First-principles data

r²SCAN on r²SCAN+rVV10 geometries run on amorphous ZrO2, one He atom, at one cell's bottleneck, in a ring of 4 Zr and 4 O atoms, centred 1.54 Å from the nearest atom of the undisturbed glass, closest contact He to O 1.93 Å (remark: not checked against measurements; a learned potential made the glass; bonds of the glass change) finished: permeation barrier (highest point on the lowest-barrier path through the glass, relative to the free gas) = 2.35 eV, ETS − E_min for diffusion (TS: highest point of the easiest path through the glass, min: lowest-energy site) = 2.11 eV
RPBE//rev-vdW-DF2 run on step in which adsorbed MoO2I2 and adsorbed B react to give adsorbed MoO2I and adsorbed BI on Mo(110) (remark: this method puts whole depositions too far uphill; a bond is so stretched that an adsorbate may be little more than its pieces) finished: reaction energy at infinite separation of the adsorbed species = 0.47 eV
r²SCAN+rVV10 run on clean silicon (001) surface with a 2×1 reconstruction, neutral C atom on Si's site, surface cell area 2.36 nm² (remark: this method missed its lab check) finished: energy change on moving the atom from the ninth to the sixth layer = -0.05 eV
HSE06 run on TlMo6S8 in R-3, r2SCAN structure finished: ρλ along the a axis at constant λ = 39.1 ×10⁻¹⁶ Ω m², product of bulk resistivity and electron mean free path for current along c, with constant mean free path = 38.7 ×10⁻¹⁶ Ω m², resistivity scaling figure of merit ρλ (constant-λ approximation, from orientation-averaged σ) = 39.0 ×10⁻¹⁶ Ω m²
HSE06 ΔSCF on r²SCAN+rVV10 geometries run on α-cristobalite SiO2(101) with 4.9 single silanols per nm², surface O atom (bonded to Si, and to Hf of the adsorbate; 0.4 Å below the adsorbate-free surface's top heavy atom) beside the adsorbed product of the step Hf-O-H* + AlMe3 → Hf-O-AlMe2* + CH4 (earlier: HfCl4 binds at O-H and loses Cl as HCl, then H2O replaces the grafted group's Cl with OH, releasing HCl (three times)), coverage 0.61 per nm² (remark: its lab check passed, but had no case like this; the product may have lower forms) finished: EB(O 1s) (adsorbate-free surface E_vac = 0, calibrated to one experimental line) = 537.32 eV, oxygen 1s core-electron binding energy shift (ΔCEBE) from the same level in the substrate = -0.64 eV
HSE06 run on interstitial F in a stack with an a-HfO2 dielectric and Ru(0001) top and bottom electrodes, depth in electrode 2.7 Å (from interface 1), sheet density 10.5×10¹³ cm⁻² (remark: one site in one model; run without spin; not checked against measurements) finished: defect formation energy at the electrode Fermi level, referenced to F2 molecules = 3.20 eV
HSE06 ΔSCF run on HfO2/In-terminated InP(001), O atom (bonded to 3 Hf at 2.13 to 2.20 Å and 1 In at 2.27 Å; 2.3 Å into the amorphous HfO2 from the interface) in a stack (remark: atoms' shifts narrowly missed their lab check; one small model of the interface) finished: core-level shift (CLS) of O 1s from its mean binding energy at interior sites of the amorphous HfO2 = -0.31 eV
ωB97X-D3(BJ) run on gaseous GeH3(OiPr), name: isopropoxygermane finished: smallest germanium–hydrogen internuclear separation (central atom to ligand) = 1.532 Å, maximum Ge–H distance (central atom to ligand) = 1.542 Å, distance between Ge and O = 1.778 Å, smallest hydrogen–germanium–hydrogen angle = 110 deg, largest ∠H–Ge–H = 112 deg, smallest angle subtended at germanium by its hydrogen and oxygen neighbours = 105 deg
r²SCAN+rVV10//rev-vdW-DF2 run on the reaction CC(CF3)O* → CF3CO* + C* on Ru(0001) (remark: not checked against measurements) finished: reaction energy at infinite separation of the adsorbed species = -0.19 eV
PBEsol + dilute-defect thermodynamics run on tetragonal platinum silicide Pt2Si in I4/mmm, vacant Pt site (remark: not checked against measurements) finished: effective defect formation energy in the stoichiometric compound at low temperature = 1.26 eV
r²SCAN+rVV10 run on (10-10) surface of fluorinated wurtzite-type ZnO, 11.9 F atoms/nm², top Zn atom (originally bonded to 4 F and 1 O) carrying 2 acac (the surface has 2 F fewer), surface unit cell of 1.34 nm² (remark: crowded by its periodic images; the surface is metastable, as it has a lower form) finished: QTAIM charge of the Zn atom = 1.39 e, combined Bader charge of the ligands = -1.16 e, outward movement of the Zn atom = 0.17 Å, bond length from the Zn atom to its nearest bonded surface atom = 1.93 Å, Nb(Zn–surface), remaining = 2
HSE06-D3(BJ)//r²SCAN+rVV10 run on H-Si(110) surface with each top Si atom singly terminated, etch step (*Si)(*SiH)2SiH + NH3(g) → (*Si)(*SiH)SiH(NH2) + *SiH2 (NH3 breaking the Si-Si chain bond), 1.25 nm² supercell (remark: not checked against measurements) finished: pre-reaction adsorption energy (negative = favorable) = -0.16 eV, reaction energy from separated reactants to product = 0.64 eV
ωB97M-V/SMD//B3LYP-D4 with 12 explicit outer waters run on [WO(C3H4O3)(OH)2(H2O)] in water, octahedral, singlet, ligand bound by 1 alcohol O and 1 carboxyl O; ligand, in any protonation state: L-lactate finished: Σq_IAO(outer H2O) = 0.09 e
r²SCAN run on trigonal tantalum nitride Ta2N in P-31m, Ti diffusion by exchange with a vacancy, replacing tantalum, with a tantalum-site vacancy as its partner (remark: this method missed its lab check) finished: diffusion activation energy at constant vacancy concentration = 3.57 eV
scalar-relativistic r²SCAN run on isolated Cr⁰–Ga⁰ atom pair, lowest-lying state found, rV(r)/(Z_1Z_2) in atomic units (remark: not checked against measurements) finished: screening function of the repulsive pair potential at 0.25 Å = 0.187, screening function of the repulsive pair potential at 0.3 Å = 0.145, screening function of the repulsive pair potential at 0.35 Å = 0.116, screening function of the repulsive pair potential at 0.4 Å = 0.0935, screening function of the repulsive pair potential at 0.45 Å = 0.0726, screening function of the repulsive pair potential at 0.5 Å = 0.0569
r²SCAN on r²SCAN+rVV10 geometries run on gaseous bis(dimethylamino)dimethylsilane (SiMe2(NMe2)2), N atom (bonded to 2 C and Si; one of 2 alike), in the isolated-molecule limit finished: ground-state partial charge on N from Bader analysis = -1.56 e, Bader charge on core-ionised N, counting the hole's positive charge = -1.32 e